* otherwise H-covered Si(001)-2×1 with rebonded SB steps, reaction SiCl4(g) → SiCl3* + Cl* (dissociative adsorption) at the two atoms of the upper terrace's last dimer (bare Si and bare Si), 4.73 nm² cell: r2SCAN+rVV10 Si–Si distance for the bond formed in the reaction, in the product 2.33 angstrom, new Cl-Si bond length in the product 2.08 angstrom